compound  space group  system  functional  remark  result
Ni3Al4  C2/m, #12  ε_[001] = -1%, uniaxial  PBE  -  near-Fermi-level density of states (DOS, window half-width ≈ 0.2 eV) 0.507 states/eV per atom; strain energy per atom 0.196 meV per atom; axial stress under uniaxial loading (tensile positive) -0.457 GPa
TiAl  Cmmm, #65  lattice fixed to that of MoAl  rev-vdW-DF2  -  near-Fermi-level density of states (DOS, window half-width ≈ 0.2 eV) 1.065 states/eV per atom
NiSi  Pmmn, #59  +3.6% equibiaxial strain in (010), other strain components zero  LDA  -  near-Fermi-level density of states (DOS, window half-width ≈ 0.2 eV) 0.305 states/eV per atom; average vF 5.720 10⁵ m/s; strain energy per atom 37.88 meV per atom; mean in-plane normal stress in the tension-positive convention 13.80 GPa
Li2NF  P-6m2, #187  -  revPBE  -  near-Fermi-level density of states (DOS, window half-width ≈ 0.2 eV) 0.105 states/eV per atom
RhCo4Ni  P3m1, #156  -  PBEsol  -  near-Fermi-level density of states (DOS, window half-width ≈ 0.2 eV) 1.265 states/eV per atom; electron spin polarization in an energy window around EF -45.89 %; highest spin moment of any atom 1.711 Bohr magnetons
TiMo  Cmmm, #65  -  LDA  -  near-Fermi-level density of states (DOS, window half-width ≈ 0.2 eV) 1.100 states/eV per atom; average vF 4.798 10⁵ m/s
ordered PtSi0.75Ge0.25  Pm, #6  (001) biaxial strain, ε = +3%  PBE  -  near-Fermi-level density of states (DOS, window half-width ≈ 0.2 eV) 0.266 states/eV per atom; strain energy per atom 18.86 meV per atom; mean in-plane normal stress in the tension-positive convention 6.022 GPa
Ir2Co5Ni  C2/m, #12  +1.6% [100] uniaxial strain, lateral dimensions fixed  PBEsol  -  near-Fermi-level density of states (DOS, window half-width ≈ 0.2 eV) 1.265 states/eV per atom; electron spin polarization in an energy window around EF -34.58 %; highest spin moment of any atom 1.801 Bohr magnetons; strain energy per atom 3.910 meV per atom; axial stress under uniaxial loading (tensile positive) 6.889 GPa
ScSbSe2Te  R3m, #160  (0001) biaxial strain, ε = +0.8%  PBE+D3(BJ)  doubtful  near-Fermi-level density of states (DOS, window half-width ≈ 0.2 eV) 0.102 states/eV per atom
Cu6Ir3Pt  P-6m2  +2.4% biaxial strain in the (0001) plane  PW91  -  near-Fermi-level density of states (DOS, window half-width ≈ 0.2 eV) 0.991 states/eV per atom
Hf3ZrC3As  Pmmm, #47  -  PBE  -  near-Fermi-level density of states (DOS, window half-width ≈ 0.2 eV) 0.231 states/eV per atom
VSnS2Se2  -  freestanding sheet  PBE  -  near-Fermi-level density of states (DOS, window half-width ≈ 0.2 eV) 0.456 states/eV per atom; electron spin polarization in an energy window around EF 55.77 %
MoVTe4  P-6m2, #187  -  rev-vdW-DF2  -  near-Fermi-level density of states (DOS, window half-width ≈ 0.2 eV) 0.301 states/eV per atom; electron spin polarization in an energy window around EF -24.98 %; highest spin moment of any atom 0.858 Bohr magnetons
MoReB2  I4_1md, #109  -  LDA  -  near-Fermi-level density of states (DOS, window half-width ≈ 0.2 eV) 0.584 states/eV per atom
Eu2Sc2CAs2  P-6m2  -  PBEsol  doubtful  near-Fermi-level density of states (DOS, window half-width ≈ 0.2 eV) 0.964 states/eV per atom; electron spin polarization in an energy window around EF 90.91 %
hexagonal close-packed Mo  -  -  r²SCAN  -  near-Fermi-level density of states (DOS, window half-width ≈ 0.2 eV) 1.170 states/eV per atom; average vF 5.458 10⁵ m/s